{"compound": "Mo(N(CH3)2)4 adsorbed on Mo/Si-terminated tetragonal MoSi2(110)", "method": "rev-vdW-DF2", "shortest Mo–Si bond length between adsorbate and surface [angstrom]": 2.54, "shortest adsorbate-surface Mo-Mo bond length [angstrom]": 3.09, "shortest N–Mo bond length between adsorbate and surface [angstrom]": 2.23, "shortest H–Mo bond length between adsorbate and surface [angstrom]": 2.05, "maximum Mo-N bond length within the adsorbate [angstrom]": 2.29, "maximum C-N bond length within the adsorbate [angstrom]": 1.47}
{"compound": "a-Si3N4 surface bearing 4.3 NH2 groups and 4.3 NH groups per nm²", "system": "tricarbonyl(trimethylenemethane)ruthenium adsorbed on a full inhibitor layer of butyltrihydroxysilane (bound by Si(nBu)(OH)3 + NH2* → SiC4H11O3* + NH3; 3.4 per nm²), A = 1.16 nm², P = 10 Pa", "method": "transition-state theory on optB88-vdW//r2SCAN+rVV10", "remark": "not checked against measurements; one patch of a glass that a learned potential made; the slab has a lower form; with estimated vibrations", "log10(equilibrium coverage) of the molecularly adsorbed species at 250 °C, as a fraction of sites and with reactions neglected": -7.5}
{"compound": "bare tungsten(110)", "system": "reaction Mo(CO)6 → Mo(CO)5* + CO* at a full inhibitor layer of ethanol (bound by EtOH → C2H5O* + ½ H2; 6.7 per nm²), less one molecule per cell,, A = 1.48 nm², P = 10 Pa", "method": "transition-state theory on r2SCAN+rVV10", "remark": "not checked against measurements; from a constrained structure, not a true saddle; other bonds change too; the inhibitors move aside, over an unknown barrier; the reference layer relaxed to a lower form; the top may be a constrained point on the way into the layer; with estimated vibrations", "log10 of the net rate per site in s⁻¹ at 150 °C, for this reaction in the absence of competing ones": -16.6, "log10 of the net rate per site in s⁻¹ at 250 °C, for this reaction in the absence of competing ones": -13.8, "log10 of the net rate per site in s⁻¹ at 350 °C, for this reaction in the absence of competing ones": -11.9}
{"compound": "interstitially incorporated Li in amorphous TaN", "system": "largest interstitial voids as initial sites, relaxed, arithmetic mean over sites", "method": "r²SCAN", "remark": "not checked against measurements; a learned potential made the glass; the glass settled further at some sites", "solution energy with bulk lithium as the reference state [eV]": -0.72}